Task: estimate the MACE-MPA-0 (machine-learned potential) result for CoGa2 (space group P4/mmm) (+2% biaxial strain in the (110) plane).
Answer: E$_{strained}$ − E$_{unstrained}$ 7.375 meV atom⁻¹ and mean in-plane stress (negative in compression) 3.847 GPa

Q: What does PET-OMat-S (machine-learned potential) give for wurtzite BeTe ((11$\bar{2}$0)-plane biaxial strain: +1.5%, cell clamped out of plane)?
A: The E$_{strained}$ − E$_{unstrained}$ is 4.268 meV atom⁻¹ and the mean in-plane stress (negative in compression) is 1.943 GPa.

Q: What does DFT (r2SCAN) give for rhombohedral KNbO$_{3}$ (space group R3m, no. 160) (+0.5% [1$\bar{1}$00] uniaxial strain) (remark: doubtful: the cells may differ in a second way, such as a distortion that only some of them made, so their differences needn't come from the stated change)?
A: The E$_{strained}$ − E$_{unstrained}$ is 0.006 meV atom⁻¹ and the tension-positive uniaxial stress is 0.107 GPa.

Task: estimate the DFT (PBEsol) result for ordered PbSe$_{0.8}$Te$_{0.2}$ (space group R$\bar{3}$m, no. 166) ((0001)-plane biaxial strain: +2%, cell clamped out of plane).
Answer: E$_{strained}$ − E$_{unstrained}$ 8.048 meV atom⁻¹ and mean in-plane stress (negative in compression) 2.106 GPa

Q: What does MACE-MPA-0 (machine-learned potential) give for AgAlSe2 (space group P3m1) (+1.5% uniaxial strain along [1-100])?
A: The E$_{strained}$ − E$_{unstrained}$ is 0.602 meV atom⁻¹ and the tension-positive uniaxial stress is 0.541 GPa.

Q: What does WC give for Sc2S3 (space group C2/m) (-0.75% uniaxial strain along [010])?
A: The E$_{strained}$ − E$_{unstrained}$ is 0.487 meV atom⁻¹ and the tension-positive uniaxial stress is -0.860 GPa.

Q: What does DFT (PBEsol) give for Mg$_{2}$GeO$_{4}$ (space group Imma, no. 74) (-1% [001] uniaxial strain)?
A: The E$_{strained}$ − E$_{unstrained}$ is 0.581 meV atom⁻¹ and the tension-positive uniaxial stress is -1.806 GPa.

Task: estimate the DFT (r2SCAN) result for ordered In$_{0.5}$Al$_{0.5}$As$_{0.5}$Sb$_{0.5}$ (space group Pmm2, no. 25) (ε$_{biax}$ = -3.6% in the (100) plane).
Answer: E$_{strained}$ − E$_{unstrained}$ 27.83 meV atom⁻¹ and mean in-plane stress (negative in compression) -4.368 GPa

Task: estimate the DFT (r2SCAN) result for rock salt SrS (+0.8% [111] uniaxial strain).
Answer: E$_{strained}$ − E$_{unstrained}$ 0.345 meV atom⁻¹ and tension-positive uniaxial stress 0.570 GPa

Q: What does MACE-MPA-0+D3(BJ) (machine-learned potential) give for InGaO$_{3}$ (space group Cmc2$_{1}$, no. 36) (-1.5% [100] uniaxial strain)?
A: The E$_{strained}$ − E$_{unstrained}$ is 1.635 meV atom⁻¹ and the tension-positive uniaxial stress is -2.735 GPa.

Task: estimate the DFT (r2SCAN) result for chalcopyrite MgSnP$_{2}$ (uniaxial ε_[110] = +3.6%, ε$_{⊥}$ = 0).
Answer: E$_{strained}$ − E$_{unstrained}$ 10.26 meV atom⁻¹ and tension-positive uniaxial stress 3.557 GPa

Q: What does DFT-LDA give for KNa2Sb (space group Fm-3m) (+1.6% biaxial strain in the (001) plane, other dimensions held)?
A: The E$_{strained}$ − E$_{unstrained}$ is 1.832 meV atom⁻¹ and the mean in-plane stress (negative in compression) is 0.806 GPa.